* ZrN (space group Fm-3m, cubic), V_Zr–B complex, B adjacent to 3 N: r2SCAN meta-GGA Bader charge on B 2.08 e, volume of the B atom's Bader basin 2.7 Å³
* VC (space group Fm-3m, cubic), B_i center, lowest-energy site, B coordinated by 4 C and 4 V: r2SCAN meta-GGA (remark: run without spin, though r2SCAN would give the crystal moments) Bader charge on B 1.17 e, volume of the B atom's Bader basin 3.1 Å³